DFT results

* VNbO4 [No. 47], FM state: DFT (PBE) formation energy -2.5 eV atom⁻¹
* HfCoNiSi2 [I-4m2]: PET-OMat-S (machine-learned potential) formation energy -0.7 eV atom⁻¹
* SnSi4Ge5 [R3m]: LAK (remark: doubtful: it includes the strain energy of another functional's geometry) formation energy 0.1 eV atom⁻¹
* PbZnSe2 [No. 166]: MACE-MPA-0 (machine-learned potential) formation energy -0.5 eV atom⁻¹
* calcium magnesium oxide [No. 227]: DFT (PBE) formation energy -2.8 eV atom⁻¹
* Sc2AlGaN4 [No. 2], P-1 ordered phase, 80% dissimilar pairs: DFT (PBE) formation energy -1.2 eV atom⁻¹
* Pb4SSe2Te [No. 6]: rev-vdW-DF2 formation energy -0.5 eV atom⁻¹
* TaVN2 [No. 187]: DFT-LDA (remark: doubtful: it includes the strain energy of another functional's geometry) formation energy -1.6 eV atom⁻¹
* SrCaZr2O6 [No. 123]: DFT (PBE) formation energy -3.2 eV atom⁻¹
* V4Co2O9F3 [No. 5]: PBE+U formation energy -2.3 eV atom⁻¹
* In5GaN6 [No. 156]: DFT-LDA formation energy -0.4 eV atom⁻¹
* Al2NP [R-3m]: DFT (PBE) formation energy -0.4 eV atom⁻¹